Computed values

SevenNet-l3i5 (machine-learned potential) predicts that Cu5Pt4Ni2W (Cm, no. 8) (remark: doubtful: it relaxed to a cell whose proportions differ from the given one's by over 8%) has a formation energy of -0.2 eV/atom.
r2SCAN predicts that neutral V(Pt) in Au3PtY4 (Pmm2, no. 25) (32-atom host supercell, chemical potentials taken from the elemental phases) has a formation energy E_f of 2.9 eV.
HSE06 gives the (110) surface of Hg2SeTe (Pmn21) (12.0 Å film) (remark: doubtful: the cells may differ in a second way, such as a distortion that only some of them made, so their differences needn't come from the stated change) a calculated E_gap of 1.8 eV.
Stillinger-Weber (force field) gives Zn2Cd3Te4Se (Cm, no. 8) a bulk elastic modulus of 51 GPa.
HSE06 predicts that the (1 0 0) face of Pd4Sr2As3 (I-4m2, no. 119) (8.5 Å slab) (remark: doubtful) has a DOS within ~0.2 eV of EF of 0.368 states/eV per atom.
HSE06 predicts that the (11-20) face of CrTl2NaCl6 (P-3m1, no. 164) (6.9 Å slab) has a calculated E_gap of 3.9 eV.
r2SCAN+SOC predicts that the (110) surface of TiTaMo3 (Fmm2) (10.4 Å film) (remark: doubtful: the average over energy may be far from the value at the Fermi level itself, and can even change the other way) has a DOS within ~0.2 eV of EF of 0.946 states/eV per atom.
HSE06 gives neutral O(i) in TaTi5C5 (P-1, no. 2) (33-site supercell) a DOS within ~0.4 eV of EF of 0.247 states/eV per atom.